Simulation summary

rhombohedral La2NH (R-3m)
functional: r2SCAN meta-GGA
crystallographic density Dx: 6.58 g/cm^3
energy relative to the most stable decomposition products: 20 meV/atom
atomization energy per atom: 4.79 eV atom⁻¹
density of states at the Fermi level: 0.45 per eV per atom

monoclinic ordered GeAs0.75P1.25 (Cm)
functional: optB86b-vdW
crystallographic density Dx: 3.97 g/cm^3

cubic LiIr2Ga (Fm-3m)
functional: r2SCAN meta-GGA
crystallographic density Dx: 14.85 g/cm^3
atomization energy per atom: 5.01 eV atom⁻¹
density of states at the Fermi level: 0.758 per eV per atom

orthorhombic PaCoC2 (Amm2)
functional: r2SCAN meta-GGA
crystallographic density Dx: 10.74 g/cm^3
energy relative to the most stable decomposition products: 57 meV/atom
atomization energy per atom: 6.83 eV atom⁻¹
density of states at the Fermi level: 0.81 per eV per atom

monoclinic BiBrF2 (P21/m)
functional: r2SCAN+rVV10
crystallographic density Dx: 6.41 g/cm^3
energy relative to the most stable decomposition products: 91 meV/atom
atomization energy per atom: 3.41 eV atom⁻¹

orthorhombic LiCo2O4 (Imma)
functional: r2SCAN+U
crystallographic density Dx: 4.95 g/cm^3
energy relative to the most stable decomposition products: 9 meV/atom

D022 TaGa3
functional: DFT (PBE)
crystallographic density Dx: 10.09 g/cm^3
energy relative to the most stable decomposition products: 7 meV/atom
atomization energy per atom: 4.16 eV atom⁻¹
density of states at the Fermi level: 0.21 per eV per atom

triclinic CaZrGeO5 (P-1)
functional: r2SCAN meta-GGA
crystallographic density Dx: 4.43 g/cm^3
energy relative to the most stable decomposition products: 10 meV/atom
atomization energy per atom: 6.21 eV atom⁻¹